[GGA-PBEsol] SiO2 [P1], -1% biaxial strain in the (001) plane (remark: doubtful): hole effective mass (harmonic mean over directions) = 4.956 m₀
[LAK] Cd₄Zn₂SSe₅ [P3m1, No. 156], -1% (0001) biaxial strain: hole effective mass (harmonic mean over directions) = 0.431 m₀
[WC] ScPb2NbO6 [Amm2], -1.5% biaxial strain in the (001) plane: hole effective mass (harmonic mean over directions) = 0.566 m₀
[GGA-PBE] ordered Si₀.₆₂₅Ge₀.₃₇₅ [P-43m, No. 215], -2.4% (111) biaxial strain (remark: doubtful: the gap is so narrow that the bands may be inverted): hole effective mass (harmonic mean over directions) = 0.186 m₀
[LDA] SnCdO2 [Cm], on the lattice of SnZnO2: hole effective mass (harmonic mean over directions) = 0.375 m₀
[GGA-PBEsol] BaSrO4 [I422]: hole effective mass (harmonic mean over directions) = 1.222 m₀
[RPBE] alpha-AlF₃ [R-3c, No. 167] (remark: doubtful): hole effective mass (harmonic mean over directions) = 2.916 m₀
[WC] barium zinc sulfide Ba₂ZnS₃ [Pnma, No. 62], -0.5% (001) biaxial strain: hole effective mass (harmonic mean over directions) = 0.670 m₀, total energy per atom referenced to zero strain = 0.340 meV atom⁻¹, mean biaxial stress (tension positive) = -0.453 GPa
[mBJ] yttrium scandium aluminum nitride YScAl₄N₆ [Cm, No. 8], using the YScGa₄N₆ cell parameters: hole effective mass (harmonic mean over directions) = 1.628 m₀
[PBE+D4] zabuyelite (Li₂CO₃), -0.75% (100) biaxial strain (remark: doubtful): hole effective mass (harmonic mean over directions) = 5.893 m₀
[GGA-PBE] Hf₃S₄Se₂, freestanding sheet, biaxially strained in plane by +0.75%: hole effective mass (harmonic mean over directions) = 0.226 m₀, total energy per atom referenced to zero strain = 0.810 meV atom⁻¹, mean in-plane 2D stress (positive = tensile) = 0.664 N/m
[GGA-PBEsol] gallium aluminum phosphide Ga₅AlP₆ [P3m1, No. 156], uniaxial strain ε = +1% along [1-100]: hole effective mass (harmonic mean over directions) = 0.256 m₀
[GGA-PBEsol] Na2TaO3 [C2/m]: hole effective mass (harmonic mean over directions) = 1.552 m₀
[r²SCAN] ordered Ge₀.₁₈₇₅Si₀.₈₁₂₅ [Cm, No. 8], uniaxial strain ε = +2% along [100]: hole effective mass (harmonic mean over directions) = 0.190 m₀
[GGA-PBEsol] MgCdAs₂O₇ [C2, No. 5], using the MgZnAs₂O₇ cell parameters: hole effective mass (harmonic mean over directions) = 2.304 m₀
[PBEsol+D3] ordered Cd₀.₂₅Zn₀.₇₅S₀.₅Se₀.₅ [Cmm2, No. 35], biaxially strained by +2.4% in the (100) plane, cell otherwise fixed: hole effective mass (harmonic mean over directions) = 0.287 m₀, total energy per atom referenced to zero strain = 12.93 meV atom⁻¹, mean biaxial stress (tension positive) = 3.668 GPa
[r²SCAN] potassium bismuth hafnium oxide KBiHf₂O₆ [Pmm2, No. 25] (remark: doubtful): hole effective mass (harmonic mean over directions) = 1.728 m₀
[r²SCAN+rVV10] PbZnSiSe₄ [I-4, No. 82]: hole effective mass (harmonic mean over directions) = 0.736 m₀
[revTPSS] magnesium aluminum nitride Mg₃Al₂N₄ [C2/c, No. 15] (remark: doubtful): hole effective mass (harmonic mean over directions) = 0.737 m₀
[GGA-PBEsol] Li2BiNbO6 [R-3]: hole effective mass (harmonic mean over directions) = 2.063 m₀
[rev-vdW-DF2] ordered Sn₀.₅Ge₀.₅O [P4/nmm, No. 129], +0.8% (001) biaxial strain (remark: doubtful): hole effective mass (harmonic mean over directions) = 1.026 m₀
[GGA-PBE] Ba3ZrTi2O9 [Pmm2], +2.25% shear strain between [100] and [010] (remark: doubtful): hole effective mass (harmonic mean over directions) = 1.372 m₀
[optB88-vdW] ordered W₀.₂₅Mo₀.₇₅Se₁.₅Te₀.₅ [P3m1, No. 156]: hole effective mass (harmonic mean over directions) = 1.219 m₀
[PW91] lutetium yttrium gallium oxide LuYGa₂O₆ [P4/mmm, No. 123]: hole effective mass (harmonic mean over directions) = 0.797 m₀